DFT results

DFT (PBEsol) predicts that the polar Pca2₁ phase of Hf0.5Zr0.5O2 with 6.25 cat.% Y and compensating vacancies on 1.56% of O sites ((001) thin film under +2% epitaxial strain, equal biaxial, one Hf15Zr15Y2O63 SQS supercell, single-domain, Cartesian 1 along the longest lattice vector of the polar cell, 3 along +P with fluorite as the zero of polarization) (remark: not checked against measurements) has an elastic constant C11 of 253 GPa, an elastic constant C22 of 344 GPa, an elastic constant C33 of 333 GPa, an elastic constant C23 of 107 GPa, an elastic constant C13 of 79 GPa and an elastic constant C12 of 82 GPa. r2SCAN+rVV10 predicts that Hf0.5Zr0.5O2:Ti (Pca2₁, Ti on 6.25% of cation sites) ((111) thin film under -1% epitaxial strain, equal biaxial, one Hf15Zr15Ti2O64 SQS supercell, single-domain, Cartesian 1 along the longest lattice vector of the polar cell, 3 along +P with fluorite as the zero of polarization) (remark: not checked against measurements) has an elastic constant C11 of 400 GPa, an elastic constant C22 of 404 GPa, an elastic constant C33 of 387 GPa, an elastic constant C23 of 130 GPa, an elastic constant C13 of 115 GPa and an elastic constant C12 of 157 GPa. r2SCAN+rVV10 predicts that polar orthorhombic (Pca21) HfO2 (stress-free, single domain, axis 1 the long one and 3 along the polarization as counted from fluorite) (remark: not checked against measurements) has an elastic constant C11 of 414 GPa, an elastic constant C22 of 420 GPa, an elastic constant C33 of 408 GPa, an elastic constant C23 of 135 GPa, an elastic constant C13 of 121 GPa and an elastic constant C12 of 160 GPa. DFT (PBEsol) gives polar orthorhombic (Pca21) HfO2 with Y on 12.5% of the cation sites and Ta on 12.5% of the cation sites (stress-free, one quasi-random Hf24Y4Ta4O64 cell, single domain, axis 1 the long one and 3 along the polarization as counted from fluorite) (remark: not checked against measurements) an elastic constant C11 of 358 GPa, an elastic constant C22 of 381 GPa, an elastic constant C33 of 365 GPa, an elastic constant C23 of 127 GPa, an elastic constant C13 of 110 GPa and an elastic constant C12 of 143 GPa. DFT-LDA predicts that polar orthorhombic (Pca21) HfO2 with Al on 3.12% of the cation sites and Ta on 3.12% of the cation sites (stress-free, one quasi-random Hf30AlTaO64 cell, single domain, axis 1 the long one and 3 along the polarization as counted from fluorite) (remark: not checked against measurements) has an elastic constant C11 of 412 GPa, an elastic constant C22 of 413 GPa, an elastic constant C33 of 403 GPa, an elastic constant C23 of 138 GPa, an elastic constant C13 of 127 GPa and an elastic constant C12 of 162 GPa. DFT (PBEsol) predicts that the polar Pca2₁ phase of HfO2 with 3.12 cat.% Sr and compensating vacancies on 1.56% of O sites ((111) thin film under -1% epitaxial strain, equal biaxial, one Hf31SrO63 SQS supercell, single-domain, Cartesian 1 along the longest lattice vector of the polar cell, 3 along +P with fluorite as the zero of polarization) (remark: not checked against measurements) has an elastic constant C11 of 395 GPa, an elastic constant C22 of 379 GPa, an elastic constant C33 of 373 GPa, an elastic constant C23 of 128 GPa, an elastic constant C13 of 126 GPa and an elastic constant C12 of 158 GPa. r2SCAN meta-GGA predicts that Al–Ti co-doped polar o-phase HfO2 (Pca2_1) with Al on 12.5% and Ti on 6.25% of cation sites, compensated by vacancies on 3.12% of O sites (no applied stress, random alloy modelled by one Hf26Al4Ti2O62 SQS, single-domain, axis convention: 1 the longest axis, 3 parallel to P on the fluorite-referenced branch) (remark: not checked against measurements; the polar phase is strongly distorted) has an elastic constant C11 of 232 GPa, an elastic constant C22 of 371 GPa, an elastic constant C33 of 348 GPa, an elastic constant C23 of 124 GPa, an elastic constant C13 of 51 GPa and an elastic constant C12 of 111 GPa. DFT (PBEsol) predicts that wurtzite-structure AlN containing 8.33 at.% calcium and 8.33 at.% tin relative to total cations (zero pressure, one Al40Ca4Sn4N48 SQS, single-domain state) (remark: not checked against measurements) has an elastic constant C11 of 316 GPa, an elastic constant C12 of 126 GPa, an elastic constant C13 of 108 GPa, an elastic constant C33 of 292 GPa and an elastic constant C44 of 91 GPa.